Simulation summary

At the PBEsol on r2SCAN geometries level, the Te primary knock-on atom (PKA) in antimony telluride (tetradymite structure, bonded to 3 Sb, 140-atom cell at 0 K, at r2SCAN+rVV10's lattice, kicked along [0.93 -1 0.07 0.06], 19° from pointing at a bonded neighbour, on a line that passes 1.0 Å from the Sb atom 2.8 Å ahead, one trajectory after a recoil of 18.8 eV) (remark: not checked against measurements) shows a potential energy over the perfect crystal's (at the trajectory's highest frame) of 9.99 eV.

According to r2SCAN molecular dynamics, the Si primary knock-on atom (PKA) in silica (α-quartz structure, bonded to 4 O, 180-atom cell at 0 K, kicked about 3° off [11-20], 56° from pointing at a bonded neighbour, on a line that passes 0.3 Å from the Si atom 4.9 Å ahead, one trajectory after a recoil of 35.7 eV) has a potential energy over the perfect crystal's (at 37.46 fs) of 26.46 eV, a potential energy over the perfect crystal's (at 54.99 fs) of 28.47 eV, a potential energy over the perfect crystal's (at 83.77 fs) of 27.63 eV, a potential energy over the perfect crystal's (at 124.93 fs) of 25.76 eV, a potential energy over the perfect crystal's (at 185.52 fs) of 23.28 eV and a potential energy over the perfect crystal's (at 277.55 fs) of 16.72 eV.

At the DFT (r2SCAN) level, the Ga primary knock-on atom (PKA) in gallium phosphide (space group F-43m) (bonded to 4 P, 144-atom cell at 0 K, kicked about 3° off [100], 53° from pointing at a bonded neighbour, on a line that passes 1.8 Å from the P atom 4.2 Å ahead, one trajectory after a recoil of 18.8 eV) (remark: not checked against measurements) shows a potential energy over the perfect crystal's (at the trajectory's highest frame) of 13.94 eV.

At the r2SCAN molecular dynamics level, the B primary knock-on atom (PKA) in boron nitride (hexagonal BN structure, bonded to 3 N, 192-atom cell at 0 K, at r2SCAN+rVV10's lattice, kicked along [0.82 0.18 -1 0.92], 69° from pointing at a bonded neighbour, on a line that passes 0.7 Å from the B atom 4.3 Å ahead, one trajectory after a recoil of 35.7 eV) shows a potential energy over the perfect crystal's (at 2.23 fs) of 2.90 eV, a potential energy over the perfect crystal's (at 3.13 fs) of 4.78 eV, a potential energy over the perfect crystal's (at 4.53 fs) of 7.78 eV, a potential energy over the perfect crystal's (at 7.01 fs) of 12.42 eV, a potential energy over the perfect crystal's (at 10.33 fs) of 16.34 eV and a potential energy over the perfect crystal's (at 15.37 fs) of 21.34 eV.